Relaxed structures from a DFT study of a Ga vacancy near the interface of SiO2 on GaN(1-100)

They can include metastable forms and reference structures, such as a clean host or a free molecule. Learned potentials proposed many of the starting structures, and made any amorphous part.

A periodic cell (Ga79H4N80O70Si35, net moment 1 μB), relaxed in r2SCAN:
268
Lattice="12.7344 0 0 0 10.3688 0 -0.7418 0.9081 25.2844" pbc="T T T"
N 10.902 4.71 0.407
Ga 10.918 2.738 0.594
N 4.583 4.849 0.623
Ga 10.941 7.942 0.646
Ga 1.403 8.049 0.602
N 10.863 9.898 0.646
N 1.477 10.039 0.591
Ga 1.425 2.804 0.662
N 7.72 4.617 0.693
N 1.409 4.756 0.654
Ga 7.748 8.024 0.689
Ga 4.606 2.891 0.794
Ga 4.56 8.068 0.803
N 4.635 10.022 0.823
Ga 7.743 2.709 0.949
N 7.711 9.993 0.904
Ga 12.534 0.243 1.492
Ga 9.347 5.37 1.54
Ga 12.493 5.43 1.459
N 12.536 2.195 1.551
Ga 2.977 5.487 1.59
N 9.35 7.316 1.618
N 12.558 7.38 1.577
Ga 9.36 0.217 1.729
Ga 2.997 0.288 1.686
N 2.995 2.24 1.672
N 9.419 2.164 1.734
Ga 6.178 5.434 1.65
N 2.929 7.428 1.67
N 6.169 7.377 1.682
Ga 6.159 0.272 1.836
N 6.122 2.211 1.829
N 12.519 4.795 3.333
Ga 12.553 2.846 3.392
N 2.979 4.815 3.428
N 9.349 4.786 3.411
Ga 12.54 8.002 3.416
N 12.542 9.964 3.366
Ga 2.981 2.86 3.491
Ga 9.361 2.852 3.541
N 6.157 4.806 3.491
Ga 2.948 8.03 3.499
Ga 6.164 8.004 3.522
Ga 9.357 7.965 3.461
N 9.354 9.922 3.526
N 2.974 9.987 3.494
Ga 6.15 2.858 3.602
N 6.154 9.953 3.609
N 10.981 2.114 4.215
Ga 1.358 5.436 4.334
Ga 1.358 0.249 4.366
Ga 10.974 0.192 4.386
N 1.373 2.207 4.364
N 7.776 2.187 4.447
Ga 4.551 5.448 4.399
Ga 7.774 5.429 4.388
Ga 10.957 5.396 4.359
N 1.364 7.383 4.409
N 4.545 7.392 4.423
N 7.766 7.368 4.418
N 10.965 7.372 4.372
Ga 4.544 0.25 4.457
Ga 7.777 0.224 4.455
N 4.543 2.205 4.454
Ga 1.359 2.858 6.186
Ga 7.737 2.855 6.248
N 1.372 4.798 6.183
N 4.559 4.798 6.237
N 7.755 4.79 6.229
N 10.944 4.881 6.187
Ga 1.371 8.011 6.249
Ga 10.958 7.963 6.232
N 10.948 9.946 6.222
N 1.367 9.966 6.205
Ga 4.544 2.847 6.268
Ga 4.545 8.019 6.266
Ga 7.758 7.995 6.26
N 7.753 9.947 6.273
N 4.542 9.97 6.273
N 2.945 2.197 7.14
Ga 2.949 5.435 7.137
Ga 9.38 5.382 7.141
Ga 12.501 5.396 7.132
N -0.071 2.13 7.235
N 6.149 2.194 7.166
Ga 6.162 5.428 7.155
N -0.188 7.376 7.21
N 2.955 7.385 7.202
N 6.144 7.376 7.171
N 9.358 7.363 7.164
Ga 9.368 10.549 7.158
Ga 2.939 10.611 7.158
Ga 6.149 10.603 7.162
Ga 12.517 10.579 7.15
N 9.133 2.095 7.325
Ga 2.946 2.835 8.964
Ga 6.157 2.837 8.998
Ga -0.254 2.856 8.994
N -0.226 4.797 8.996
N 2.948 4.793 8.971
N 6.165 4.789 8.994
N 9.348 4.785 9.007
Ga 6.138 8.014 9.009
Ga 9.366 7.998 8.992
N -0.215 9.956 8.993
N 2.947 9.971 8.989
N 6.14 9.965 8.986
N 9.349 9.953 9.001
Ga 9.339 2.854 9.08
Ga -0.182 8.007 9.057
Ga 2.95 8.024 9.058
N 1.357 2.178 9.863
N 4.553 2.183 9.865
Ga 4.551 5.438 9.877
Ga 7.76 5.404 9.941
Ga 1.365 5.453 9.909
N 7.757 7.354 9.868
Ga 1.368 10.58 9.935
Ga 4.542 10.591 9.908
Ga 7.734 10.617 9.88
Ga 10.94 10.6 9.915
N 7.723 2.207 9.976
N 10.925 2.195 9.959
Ga 10.928 5.415 9.955
N 4.544 7.389 9.983
N 10.95 7.363 9.959
N 1.399 7.397 10.084
Ga 1.368 2.87 11.642
Ga 4.542 2.843 11.665
N 1.354 4.831 11.721
N 4.554 4.801 11.681
Ga 7.767 8.03 11.651
N 4.523 9.956 11.729
N 7.715 9.975 11.681
N 10.941 9.951 11.732
Ga 7.701 2.833 11.836
Ga 10.935 2.847 11.797
N 7.779 4.774 11.805
N 10.901 4.793 11.809
Ga 4.567 8.021 11.849
Ga 10.952 8.003 11.778
N 1.377 9.931 11.761
Ga 1.406 8.011 12.018
N 2.941 2.224 12.523
N -0.17 2.144 12.621
N 6.243 7.331 12.616
Ga 9.318 10.58 12.602
N 6.076 2.135 12.728
N 9.329 2.145 12.658
Ga 2.976 5.411 12.658
Ga 6.138 5.375 12.659
N 9.316 7.419 12.656
Ga -0.208 10.544 12.7
Ga 6.125 10.541 12.67
Ga 2.952 10.611 12.722
Ga -0.219 5.368 12.757
Ga 9.337 5.438 12.815
N -0.248 7.321 12.914
N 3.095 7.366 13.115
H 9.36 2.415 13.644
Si 2.885 2.86 14.167
O 2.877 4.447 14.161
O 5.983 4.404 14.19
O 6.088 9.535 14.196
O 9.158 9.772 14.2
H 2.877 10.277 14.198
Si 0.029 2.759 14.252
Si 5.746 2.832 14.334
O -0.194 4.341 14.261
Si 6.367 7.962 14.263
Si 9.214 8.176 14.265
O -0.232 9.615 14.278
Si 12.147 8.074 14.521
O 9.47 5.029 14.59
O 1.5 2.295 14.789
O 4.262 2.349 14.829
Si 3.627 7.476 14.896
O 7.824 7.594 14.898
O 5.206 7.073 14.955
O 10.602 7.749 14.951
O 11.638 1.927 15.061
O 6.665 2.139 15.432
O 3.681 8.916 15.688
O 0.167 7.381 15.762
O 2.847 6.444 15.86
Si 9.36 4.713 16.164
O 7.901 4.127 16.503
Si 11.372 2.303 16.608
O 10.391 3.554 16.621
Si 7.276 2.691 16.818
O 8.263 1.473 17.126
O 9.597 5.888 17.247
O 0.049 2.726 17.259
Si 3.896 9.171 17.293
O 10.79 1.044 17.433
Si 0.095 7.595 17.381
Si 2.783 6.421 17.493
O 0.396 9.176 17.571
O 2.795 10.305 17.661
O 1.242 6.598 17.95
O 3.631 7.717 17.976
O 5.29 9.638 18.002
O 6.309 2.939 18.07
Si 9.362 1.078 18.201
O 3.416 5.102 18.175
O 11.475 7.299 18.188
Si 1.433 9.998 18.484
Si 10.114 6.544 18.625
Si 0.429 2.515 18.814
O 9.033 10.021 18.804
O 0.809 0.975 19.075
O 1.635 3.479 19.147
O 8.937 7.512 19.154
O 9.389 2.236 19.335
Si 3.107 4.018 19.349
O 4.145 2.791 19.354
Si 5.731 2.557 19.518
Si 5.629 9.848 19.604
O 11.928 2.947 19.74
O 1.821 9.009 19.677
O 6.04 1.019 19.859
O 10.437 5.597 19.926
Si 8.555 8.904 19.85
O 6.939 8.984 20.052
Si 10.585 2.394 20.423
O 4.308 9.544 20.516
O 6.363 3.437 20.731
O 3.17 4.645 20.828
Si 2.909 8.761 20.824
O 10.899 0.91 20.948
O 3.284 7.209 20.873
O 8.165 5.331 21.152
O 5.489 5.857 21.222
O 9.422 9.104 21.223
Si 9.767 5.08 21.319
O 10.087 3.497 21.487
Si 6.686 4.801 21.535
Si 3.887 5.891 21.52
O 12.062 8.984 21.774
Si 10.72 9.913 21.793
O 2.071 9.129 22.146
O 10.356 5.77 22.698
Si 0.59 9.283 22.787
O 3.485 5.817 23.1
O 0.334 10.874 23.104
O 6.69 4.679 23.159
O 10.547 10.435 23.308
O 2.65 0.895 23.836
O 8.228 11.05 23.822
O 8.274 6.602 23.933
O 5.448 11.089 23.885
Si 9.882 6.471 24.093
O 5.639 6.83 24.126
Si 1.114 1.291 24.249
Si 6.902 5.854 24.244
O 0.552 8.426 24.153
Si 9.76 1.044 24.286
O 0.81 2.856 24.346
O 10.103 2.61 24.363
Si 4.047 6.639 24.362
O 10.438 7.935 24.358
Si 6.88 1.181 24.547
Si 4.047 1.312 24.496
O 4.094 2.908 24.536
O 3.487 8.12 24.515
H 7.052 8.739 24.465
O 6.985 2.755 24.668
H 0.701 6.011 24.975

A periodic cell (Ga79H4N80O70Si35, charge +4, net moment 1 μB), relaxed in r2SCAN:
268
Lattice="12.7344 0 0 0 10.3688 0 -0.7418 0.9081 25.2844" pbc="T T T"
N 10.903 4.696 0.417
Ga 10.916 2.731 0.623
N 4.574 4.848 0.631
Ga 10.939 7.947 0.629
Ga 1.41 8.057 0.585
N 1.464 10.041 0.617
Ga 1.405 2.789 0.72
N 7.711 4.595 0.712
N 1.415 4.74 0.654
Ga 7.74 8.031 0.675
N 10.862 9.892 0.657
Ga 4.604 2.896 0.802
Ga 4.559 8.072 0.785
N 4.632 10.023 0.83
N 7.718 9.995 0.922
Ga 7.763 2.7 1.019
Ga 12.504 5.441 1.362
Ga 12.521 0.242 1.489
Ga 9.321 5.369 1.461
Ga 6.17 5.436 1.631
Ga 2.98 5.492 1.575
N 9.354 7.307 1.635
N 12.554 7.378 1.591
Ga 9.369 0.216 1.728
Ga 2.997 0.285 1.683
N 2.993 2.236 1.698
N 12.497 2.191 1.657
N 2.926 7.428 1.672
N 6.17 7.378 1.682
Ga 6.155 0.27 1.833
N 9.463 2.161 1.839
N 6.119 2.207 1.855
N 12.53 4.772 3.336
N 2.966 4.818 3.438
N 9.34 4.761 3.432
Ga 9.322 8.004 3.443
Ga 12.563 8.044 3.399
N 12.513 9.996 3.4
Ga 12.512 2.82 3.485
Ga 2.977 2.862 3.498
N 6.16 4.811 3.5
Ga 2.955 8.036 3.483
Ga 6.15 8.009 3.504
N 2.966 9.988 3.507
Ga 9.398 2.817 3.63
Ga 6.143 2.862 3.611
N 9.366 9.945 3.55
N 6.151 9.952 3.62
Ga 10.951 5.543 3.948
Ga 1.365 5.46 4.314
Ga 7.764 0.232 4.445
Ga 10.964 0.185 4.444
Ga 1.361 0.253 4.362
N 1.357 2.207 4.385
Ga 4.549 5.454 4.38
Ga 7.759 5.45 4.373
N 1.355 7.397 4.415
N 4.541 7.394 4.429
N 7.765 7.38 4.425
N 10.96 7.36 4.381
Ga 4.54 0.252 4.453
N 4.535 2.205 4.467
N 7.775 2.189 4.457
N 10.95 2.187 4.793
Ga 1.282 2.823 6.184
Ga 7.841 2.816 6.244
N 1.333 4.777 6.176
N 4.552 4.784 6.228
N 7.776 4.769 6.224
Ga 10.954 7.931 6.231
Ga 7.733 8.042 6.238
Ga 1.391 8.052 6.229
N 10.95 9.842 6.23
N 1.347 9.998 6.221
N 10.951 2.682 6.252
Ga 4.545 2.828 6.268
Ga 4.545 8.033 6.258
N 4.541 9.983 6.283
N 7.776 9.982 6.284
N 9.657 2.179 7.012
N 12.208 2.185 6.988
N 2.883 2.206 7.131
N 6.217 2.204 7.15
Ga 2.984 5.436 7.137
Ga 9.414 10.559 7.132
Ga 12.473 10.557 7.136
Ga 6.119 5.427 7.153
N -0.191 7.379 7.217
N 2.943 7.383 7.195
N 6.151 7.373 7.162
N 9.354 7.364 7.173
Ga 2.937 10.616 7.167
Ga 6.154 10.612 7.164
Ga 0.059 5.528 7.317
Ga 9.058 5.527 7.345
Ga 12.427 2.815 8.928
Ga 2.938 2.834 8.957
Ga 6.17 2.836 8.98
Ga 9.401 2.813 8.977
N -0.253 4.769 8.99
N 2.936 4.795 8.96
N 6.17 4.791 8.985
N 9.357 4.761 9.015
Ga 6.138 8.015 9.008
Ga 9.368 8.043 9.032
N -0.22 9.978 8.985
N 2.942 9.968 8.99
N 6.144 9.96 8.978
N 9.357 9.986 8.978
Ga -0.192 8.041 9.1
Ga 2.949 8.026 9.059
N 1.31 2.177 9.79
N 4.556 2.181 9.833
N 7.778 2.209 9.884
N 10.925 2.192 9.949
Ga 4.55 5.436 9.875
Ga 1.386 5.451 9.947
N 7.761 7.349 9.866
Ga 1.371 10.58 9.936
Ga 4.546 10.588 9.896
Ga 7.731 10.618 9.871
Ga 10.937 10.603 9.938
Ga 7.729 5.4 9.992
Ga 10.92 5.43 9.992
N 4.543 7.381 9.968
N 10.945 7.371 9.966
N 1.386 7.393 10.077
Ga 1.334 2.843 11.611
Ga 4.549 2.83 11.646
N 1.335 4.806 11.719
N 4.552 4.788 11.664
Ga 7.76 8.026 11.669
N 4.536 9.942 11.714
N 10.938 9.943 11.739
N 7.717 9.972 11.666
Ga 7.721 2.82 11.795
Ga 10.929 2.847 11.803
N 7.777 4.762 11.81
N 10.897 4.792 11.809
Ga 4.576 8.011 11.834
Ga 10.941 7.997 11.816
N 1.374 9.924 11.771
Ga 1.38 8.002 12.03
N 2.928 2.209 12.482
N -0.179 2.136 12.608
N 9.327 2.14 12.64
Ga 2.969 5.365 12.637
N 6.227 7.318 12.631
Ga 9.313 10.578 12.612
N 6.09 2.135 12.685
Ga 6.13 5.359 12.67
N 9.301 7.414 12.668
Ga -0.221 10.544 12.718
Ga 6.136 10.544 12.662
Ga 2.966 10.603 12.702
Ga -0.231 5.359 12.787
Ga 9.334 5.437 12.844
N -0.255 7.311 12.927
N 3.08 7.341 13.079
H 9.337 2.419 13.626
Si 2.886 2.836 14.145
O 2.894 4.424 14.154
O 5.934 4.391 14.185
O 6.026 9.539 14.188
O 9.114 9.774 14.198
Si 0.031 2.734 14.259
Si 5.753 2.809 14.318
O -0.158 4.32 14.265
Si 6.348 7.972 14.276
Si 9.194 8.18 14.285
O -0.188 9.605 14.278
Si 12.144 8.077 14.549
O 9.506 5.035 14.593
O 1.512 2.238 14.753
O 4.263 2.276 14.766
Si 3.578 7.402 14.814
O 7.798 7.6 14.905
O 11.639 1.901 15.05
O 5.158 7.132 14.995
O 10.593 7.774 14.95
H 3.365 9.79 15.066
O 6.672 2.113 15.402
O 3.588 8.993 15.612
O 2.775 6.475 15.822
O 0.157 7.392 15.788
Si 9.375 4.697 16.173
O 7.909 4.101 16.45
Si 11.375 2.276 16.61
O 10.411 3.539 16.606
Si 7.288 2.669 16.798
O 8.27 1.449 17.103
O 0.064 2.688 17.24
O 9.596 5.877 17.246
O 10.79 1.017 17.424
Si 0.071 7.619 17.413
Si 3.887 9.234 17.379
Si 2.76 6.423 17.472
O 0.365 9.203 17.589
O 2.746 10.335 17.588
O 3.671 7.724 17.844
O 6.305 2.928 18.03
O 1.25 6.648 17.968
O 5.277 9.701 18.025
O 3.416 5.118 18.131
Si 9.36 1.055 18.193
O 11.455 7.305 18.201
Si 1.404 10.03 18.492
Si 10.098 6.533 18.634
Si 0.427 2.539 18.813
O 9.031 9.999 18.793
O 0.831 1.006 19.11
O 1.624 3.523 19.117
O 8.916 7.492 19.162
O 9.384 2.219 19.32
O 4.14 2.8 19.309
Si 3.108 4.032 19.321
Si 5.73 2.582 19.491
O 1.891 9.026 19.631
Si 5.651 9.888 19.649
O 11.911 2.957 19.717
O 6.057 1.056 19.873
O 10.436 5.581 19.922
Si 8.555 8.894 19.851
O 6.939 8.993 20.059
Si 10.576 2.39 20.41
O 4.32 9.579 20.535
O 6.352 3.483 20.689
O 3.197 4.67 20.791
Si 2.923 8.787 20.833
O 3.297 7.237 20.864
O 10.901 0.914 20.955
O 8.17 5.35 21.175
O 5.503 5.901 21.239
O 9.42 9.099 21.225
Si 9.766 5.066 21.31
O 10.072 3.482 21.485
Si 6.685 4.822 21.519
Si 3.898 5.911 21.503
O 12.06 8.986 21.774
Si 10.715 9.914 21.785
O 2.06 9.158 22.134
O 10.361 5.755 22.697
Si 0.581 9.29 22.782
O 3.489 5.821 23.086
O 0.317 10.876 23.126
O 6.676 4.659 23.152
O 10.543 10.418 23.317
O 8.231 11.061 23.833
O 2.634 0.925 23.861
O 5.459 11.119 23.907
O 8.273 6.581 23.981
Si 9.884 6.456 24.07
Si 6.892 5.82 24.238
O 5.643 6.82 24.171
O 0.553 8.426 24.154
Si 9.767 1.044 24.278
Si 1.092 1.302 24.259
Si 4.043 6.635 24.348
O 10.125 2.605 24.406
O 0.75 2.858 24.404
O 10.457 7.905 24.381
Si 4.046 1.33 24.497
O 3.48 8.115 24.515
H 7.087 8.732 24.458
Si 6.893 1.206 24.557
O 4.108 2.924 24.553
O 7.051 2.773 24.732
H 0.73 5.947 24.959

A periodic cell (Ga79H4N80O70Si35, charge +2, net moment 1 μB), relaxed in r2SCAN:
268
Lattice="12.7344 0 0 0 10.3688 0 -0.7418 0.9081 25.2844" pbc="T T T"
N 10.903 4.698 0.436
Ga 10.916 2.734 0.64
Ga 10.938 7.941 0.646
Ga 1.403 8.054 0.6
N 1.462 10.043 0.627
Ga 1.4 2.794 0.743
N 7.724 4.599 0.733
N 1.398 4.744 0.696
N 4.575 4.847 0.652
Ga 7.742 8.025 0.687
N 10.86 9.891 0.666
Ga 4.604 2.897 0.822
Ga 4.558 8.067 0.796
N 4.631 10.022 0.837
N 7.716 9.993 0.929
Ga 7.765 2.704 1.037
Ga 12.483 5.435 1.442
Ga 12.52 0.242 1.51
Ga 9.342 5.367 1.525
Ga 2.976 5.492 1.598
N 9.349 7.309 1.639
N 12.553 7.378 1.601
Ga 9.366 0.214 1.742
Ga 2.995 0.284 1.697
N 2.992 2.235 1.708
N 12.494 2.193 1.673
Ga 6.176 5.436 1.652
N 2.926 7.43 1.678
N 6.169 7.378 1.69
Ga 6.154 0.269 1.845
N 9.462 2.162 1.849
N 6.119 2.207 1.865
N 12.504 4.78 3.38
Ga 12.551 8.03 3.416
N 12.517 9.992 3.403
Ga 12.507 2.829 3.508
Ga 2.975 2.863 3.514
N 2.967 4.818 3.452
N 6.162 4.81 3.511
N 9.363 4.77 3.462
Ga 2.952 8.034 3.497
Ga 6.155 8.006 3.518
Ga 9.334 7.99 3.457
N 2.968 9.988 3.512
Ga 9.399 2.827 3.644
Ga 6.145 2.862 3.626
N 9.363 9.94 3.553
N 6.151 9.952 3.625
Ga 10.953 5.494 4.22
Ga 1.36 5.452 4.34
Ga 10.964 0.183 4.443
Ga 1.36 0.25 4.374
N 1.357 2.205 4.391
Ga 7.767 5.442 4.393
Ga 4.55 5.454 4.402
N 1.357 7.394 4.418
N 4.542 7.395 4.43
N 7.766 7.377 4.427
N 10.96 7.382 4.384
Ga 7.766 0.229 4.456
Ga 4.541 0.253 4.464
N 4.536 2.206 4.474
N 7.776 2.186 4.461
N 10.951 2.179 4.787
Ga 1.282 2.841 6.192
Ga 7.847 2.832 6.249
N 1.313 4.788 6.191
N 4.556 4.795 6.242
N 7.807 4.779 6.234
Ga 1.382 8.038 6.245
Ga 10.958 7.958 6.237
N 10.952 9.868 6.227
N 1.351 9.994 6.22
N 10.951 2.656 6.252
Ga 4.548 2.843 6.278
Ga 4.546 8.029 6.268
Ga 7.745 8.029 6.254
N 4.543 9.983 6.284
N 7.774 9.979 6.284
N 9.663 2.174 7.005
N 12.209 2.181 6.984
N 2.885 2.211 7.127
N 6.221 2.209 7.146
Ga 2.95 5.438 7.142
Ga 9.413 10.559 7.133
Ga 12.479 10.559 7.138
Ga 6.158 5.431 7.157
Ga -0.176 5.48 7.184
Ga 9.297 5.477 7.208
N -0.192 7.392 7.209
N 2.947 7.387 7.194
N 6.152 7.378 7.161
N 9.36 7.382 7.161
Ga 2.938 10.619 7.168
Ga 6.157 10.615 7.167
Ga 12.43 2.835 8.924
Ga 2.941 2.842 8.956
Ga 6.173 2.845 8.979
Ga 9.409 2.832 8.971
N -0.254 4.782 8.957
N 2.942 4.797 8.959
N 6.172 4.796 8.982
N 9.372 4.773 8.973
Ga 6.139 8.019 9.009
Ga 9.373 8.032 9.009
N -0.218 9.977 8.975
N 2.946 9.974 8.985
N 6.145 9.967 8.977
N 9.36 9.985 8.972
Ga -0.182 8.031 9.081
Ga 2.951 8.03 9.06
N 1.31 2.183 9.778
N 4.56 2.188 9.827
N 7.769 7.356 9.849
N 7.785 2.215 9.87
N 10.929 2.194 9.938
Ga 4.552 5.445 9.872
Ga 7.758 5.408 9.941
Ga 1.369 5.459 9.906
Ga 1.368 10.582 9.93
Ga 4.546 10.592 9.904
Ga 7.739 10.623 9.863
Ga 10.942 10.605 9.925
Ga 10.926 5.426 9.969
N 4.545 7.392 9.968
N 10.95 7.371 9.951
N 1.391 7.399 10.068
Ga 4.545 2.843 11.642
Ga 1.344 2.862 11.599
Ga 7.77 8.034 11.648
N 1.341 4.823 11.693
N 4.554 4.799 11.66
N 1.372 9.933 11.744
N 10.942 9.949 11.724
N 4.525 9.956 11.713
N 7.723 9.981 11.654
Ga 7.723 2.831 11.781
Ga 10.935 2.851 11.79
N 7.789 4.771 11.774
N 10.9 4.795 11.794
Ga 4.566 8.022 11.849
Ga 10.955 8.002 11.794
Ga 1.409 8.014 12.035
N 2.928 2.221 12.463
N -0.174 2.142 12.595
N 9.33 2.145 12.627
Ga 2.974 5.412 12.641
Ga 6.14 5.376 12.643
N 6.246 7.328 12.594
N 9.314 7.418 12.647
Ga 9.318 10.58 12.599
N 6.097 2.137 12.672
Ga -0.208 10.545 12.701
Ga 6.13 10.542 12.654
Ga 2.953 10.612 12.708
Ga -0.219 5.369 12.758
Ga 9.335 5.44 12.821
N -0.248 7.318 12.908
N 3.087 7.364 13.094
H 9.341 2.428 13.611
Si 2.884 2.85 14.124
O 2.871 4.437 14.128
Si 0.03 2.75 14.24
O -0.19 4.332 14.243
O 5.998 4.396 14.158
O 6.086 9.53 14.169
O 9.147 9.771 14.188
H 2.881 10.271 14.182
Si 5.765 2.824 14.299
Si 6.363 7.957 14.252
Si 9.208 8.176 14.265
O -0.224 9.608 14.265
Si 12.148 8.071 14.529
O 9.47 5.024 14.58
O 1.506 2.276 14.747
O 4.272 2.33 14.748
O 5.198 7.06 14.922
Si 3.622 7.472 14.902
O 7.819 7.587 14.883
O 10.599 7.75 14.938
O 11.641 1.913 15.038
O 6.668 2.125 15.401
O 3.685 8.91 15.683
O 2.843 6.43 15.848
O 0.165 7.372 15.759
Si 9.354 4.698 16.16
O 7.895 4.106 16.476
Si 11.365 2.28 16.593
O 10.392 3.538 16.591
Si 7.26 2.676 16.805
O 8.234 1.453 17.129
O 0.042 2.692 17.247
O 9.585 5.87 17.245
Si 3.89 9.162 17.297
O 10.765 1.022 17.402
Si 0.092 7.578 17.386
Si 2.779 6.404 17.488
O 0.393 9.157 17.576
O 2.785 10.29 17.66
O 1.237 6.575 17.941
O 6.278 2.94 18.041
O 3.624 7.702 17.966
O 5.285 9.628 18.001
Si 9.349 1.065 18.192
O 3.417 5.086 18.162
O 11.466 7.28 18.18
Si 1.427 9.982 18.492
Si 10.103 6.533 18.622
Si 0.425 2.497 18.808
O 9.034 10.015 18.814
O 0.798 0.957 19.082
O 1.634 3.46 19.128
O 8.93 7.504 19.153
O 9.392 2.233 19.317
Si 3.098 4.014 19.347
O 4.145 2.797 19.386
Si 5.733 2.557 19.506
Si 5.63 9.851 19.6
O 11.926 2.936 19.734
O 1.821 8.992 19.685
O 6.055 1.021 19.838
O 10.427 5.589 19.927
Si 8.547 8.895 19.853
O 6.933 8.979 20.057
Si 10.578 2.391 20.413
O 4.305 9.57 20.516
O 6.386 3.434 20.716
O 3.134 4.672 20.816
Si 2.912 8.784 20.837
O 3.3 7.239 20.937
O 10.88 0.915 20.968
O 8.162 5.342 21.182
O 5.479 5.839 21.246
O 9.416 9.091 21.232
Si 9.761 5.072 21.316
O 10.076 3.489 21.486
Si 6.684 4.79 21.536
Si 3.877 5.888 21.53
O 12.06 8.995 21.788
Si 10.707 9.911 21.795
O 2.07 9.182 22.155
O 10.354 5.754 22.709
Si 0.587 9.305 22.79
O 3.49 5.786 23.12
O 0.313 10.889 23.138
O 6.688 4.652 23.171
O 10.536 10.419 23.326
O 8.228 11.068 23.842
O 2.63 0.939 23.874
O 5.456 11.126 23.915
O 8.273 6.58 23.985
Si 9.883 6.455 24.091
O 5.644 6.804 24.18
O 0.553 8.439 24.161
Si 9.765 1.044 24.294
Si 1.087 1.309 24.278
Si 6.901 5.814 24.259
O 10.122 2.607 24.419
O 0.745 2.865 24.422
Si 4.044 6.621 24.368
O 10.45 7.91 24.386
Si 4.043 1.334 24.512
O 3.486 8.105 24.524
H 7.069 8.737 24.466
Si 6.891 1.207 24.572
O 4.109 2.928 24.568
O 7.047 2.773 24.749
H 0.692 5.964 25.003
